First-principles data

| Formula | Space group | Theory | Result |
|---|---|---|---|
| Cl6LaLi2Na | R3 | r2SCAN meta-GGA | hole mass (in the ab plane) 13 m_e; hole mass (along c) 4.0 m_e |
| HfVO4 | C2/m | r²SCAN+U | hole mass (along b) 2.6 m_e; hole mass (along a) 3.8 m_e |
| α-BeH2 | Ibam | r2SCAN meta-GGA | hole mass (along a) 1.1 m_e; hole mass (along b) 1.2 m_e; hole mass (along c) 1.6 m_e |
| HgP2H4 | Cc | r2SCAN meta-GGA | hole mass (at 4° from a) 0.32 m_e; hole mass (at 4° from the normal to the ab plane) 5.5 m_e; hole mass (along b) 23 m_e |
| C6H8ClNO3 | P21/c | r²SCAN+rVV10 | hole mass (at 2° from a) 12 m_e |
| BaCa2ZnO4 | Cmcm | r2SCAN meta-GGA | hole mass (along a) 2.6 m_e; hole mass (along c) 2.7 m_e; hole mass (along b) 4.2 m_e |
| K2NaO8 | P-1 | r2SCAN meta-GGA | hole mass (at 14° from [011]) 1.5 m_e; hole mass (at 13° from a) 7.0 m_e; hole mass (at 20° from [11−1]) 14 m_e |
| BiCd2O6Sb | R3 | r2SCAN meta-GGA | hole mass (in the ab plane) 2.5 m_e; hole mass (along c) 1.6 m_e |